According to LDA, Pt replacing Ag (PtAg) in AgAu5 in P-6m2 (1 in every 4 substituted) (remark: doubtful) has a density of states within about 0.4 eV of the Fermi energy of 0.318 states/eV per atom.
At the HSEsol level, Cl replacing O (ClO) (next to 2 Ru) in RuTaBa2O6 in Cmmm (1 in every 18 substituted) shows a density of states within about 0.4 eV of the Fermi energy of 0.005 states/eV per atom, a cell spin magnetic moment of 2 Bohr magnetons and a highest spin magnetic moment among all atomic sites of 0.931 Bohr magnetons.
According to PBEsol, a neutral Hf antisite on the Ti site (HfTi) in RhTi3Hf2 in R-3m (supercell size: 24 atoms) has a density of states within about 0.4 eV of the Fermi energy of 1.186 states/eV per atom.
At the AM05 level, ordered LaRuGe0.5Si0.5 in P4mm shows a density of states within about 0.4 eV of the Fermi energy of 0.697 states/eV per atom.